First-principles data

Within PBE+D3(BJ), W3MoTe8 [Pm] (at 0.5 GPa) is found to have a largest Te–ligand distance in the first coordination shell of 2.812 Å and a volumetric change of -1.044 %. Within PBE, In3GaTe2Se2 [F222] (+0.5% biaxial strain in the (100) plane) is found to have a largest Te–ligand distance in the first coordination shell of 2.840 Å and an out-of-plane strain normal to (100) of -0.211 %. In2TeS [Fmmm] (at 2 GPa) was studied in PBEsol, where its largest Te–ligand distance in the first coordination shell equals 2.806 Å and its volumetric change equals -7.597 %. Mo2STe3 [Imm2] (+1% biaxial strain in the (010) plane) was studied in r2SCAN+rVV10, where its largest Te–ligand distance in the first coordination shell equals 2.745 Å and its out-of-plane strain normal to (010) equals -0.539 %. Within PBE, ordered In0.5Ga0.5Te [I222, #23] ((001) biaxial strain, ε = -1.5%) is found to have a largest Te–ligand distance in the first coordination shell of 2.842 Å and an out-of-plane strain normal to (001) of 1.405 %. Sn2SeTe [Amm2] (+1.5% biaxial strain in the (001) plane) was studied in rev-vdW-DF2, where its largest Te–ligand distance in the first coordination shell equals 3.173 Å and its out-of-plane strain normal to (001) equals -0.209 %. Sn8S2Se3Te3 [Pmm2, #25] was studied in PBE, where its largest Te–ligand distance in the first coordination shell equals 3.352 Å. Within r2SCAN, beta-silver telluride [P21/c, #14] ((001) biaxial strain, ε = -0.75%) is found to have a largest Te–ligand distance in the first coordination shell of 3.164 Å and an out-of-plane strain normal to (001) of 0.804 %. Within PBE+D3(BJ), ordered Sb2S0.5Te2.5 [Pm, #6] (+1.5% strain applied along the [001] axis) is found to have a largest Te–ligand distance in the first coordination shell of 3.201 Å. Cd4ZnTe5 [Imm2] (-3% biaxial strain in the (001) plane) was studied in r2SCAN, where its largest Te–ligand distance in the first coordination shell equals 2.831 Å and its out-of-plane strain normal to (001) equals 3.791 %. Within r2SCAN+D3(BJ), NbPtTe4 [P2/m] (at 3 GPa) is found to have a largest Te–ligand distance in the first coordination shell of 2.781 Å and a volumetric change of -6.301 %. Sn2Ge2SeS2Te [Pm, #6] (+0.8% strain applied along the [001] axis) was studied in rev-vdW-DF2, where its largest Te–ligand distance in the first coordination shell equals 2.923 Å and its avg. transverse strain εT equals -0.148 %.